Simulation summary

| crystal | space group | system | functional | E$_{form}$ [eV per atom] | lab value |
|---|---|---|---|---|---|
| Ho1 Ni1 Pb5 | Pmm2 | - | r2SCAN | -0.2 | - |
| Mn2 S5 Sc2 | P2/m | - | r²SCAN+rVV10 | -1.7 | - |
| Li3 Nb1 O3 | Pmn2$_1$ | - | r2SCAN | -2.3 | - |
| Cs2 Na2 O11 P2 Tc2 | P-1 | - | HSE06 | -2.0 | - |
| NaAlH4 | Imma | - | r2SCAN | -0.2 | NaAlH4 (I41/a): formation enthalpy = -27 kcal/mol (298 K, crystalline) |
| In5 O4 Sc1 | P4/nmm | - | r2SCAN | -1.6 | - |
| C4 Ca1 Fe1 Mn1 Y1 | Pmm2 | - | r2SCAN | -0.2 | - |
| Co1 Mn2 O5 | Cc | - | r²SCAN+U | -1.6 | - |
| C$_{42}$H$_{22}$O$_2$N$_6$S$_8$ | P-1 | - | rev-vdW-DF2 | 0.1 | - |
| Mg3PtO5 | P-1 | no spin | r2SCAN | -2.2 | - |
| TiWSn2 | P4/n | - | r2SCAN | 0.0 | - |
| ThGaSi | P-4m2 | - | r2SCAN | -0.7 | - |
| Ba1 F5 Ru1 | P2$_1$/c | - | r2SCAN | -2.9 | - |
| Co2 Fe3 Rh3 | Cmmm | - | r2SCAN | -0.1 | - |
| Co5 Pd8 S14 | C222 | - | r2SCAN | -0.4 | - |
| Pd6 Te1 | R-3m | - | r2SCAN | -0.1 | - |
| B1 O6 Pd1 Ta1 | P2/c | - | r2SCAN | -2.1 | - |
| Al2 Be1 In1 N5 Si1 | P2$_1$ | - | HSE06 | -1.1 | - |
| N2 Ti1 V1 | P4/nmm | - | r2SCAN | -1.6 | - |
| B1 Ba1 Cu1 Nd1 O5 | P4bm | - | r2SCAN | -2.7 | - |
| Co3 Mn1 Sc2 | P6$_3$/mmc | - | r²SCAN+rVV10 | -0.3 | - |
| SrLa2CoO6 | Cmmm | - | r²SCAN+U | -2.8 | - |
| C1 N2 O1 Zn2 | P-4m2 | - | r²SCAN+rVV10 | -0.7 | - |
| Al8 Fe6 Ru1 | P4/mmm | - | r2SCAN | -0.2 | - |